Computed values

Calculations on ZrPt3S8 in #164 with r2SCAN+D3(BJ) yield a mean electron effective mass of 0.63 electron masses.
With LMBJ, we obtain for Na2InGaSe4 in #38 a mean electron effective mass of 0.32 electron masses.
With HSE06+D3, we obtain for C6H6S6 in #14 (uniaxial [010] strain of +2.4%) a mean electron effective mass of 1.59 electron masses.
With HSE06, we obtain for NaLiSc2S4 in #156 (biaxial ε∥ = -3%, (0001) plane) a mean electron effective mass of 0.68 electron masses.
Calculations on MnGeO4 in C2/m with r2SCAN+rVV10 (remark: doubtful) yield a mean electron effective mass of 1.05 electron masses.
With r2SCAN, we obtain for CdPbHg4Se2Te4 in #5 (remark: doubtful) a mean electron effective mass of 0.73 electron masses.
With PBEsol, we obtain for Sr2Ca2AsBiO in #107 (biaxial ε∥ = -3%, (110) plane) a mean electron effective mass of 0.16 electron masses.
With r2SCAN+rVV10, we obtain for Zn2HgSe3 in #1 (in the Zn2HgS3 lattice) a mean electron effective mass of 0.43 electron masses.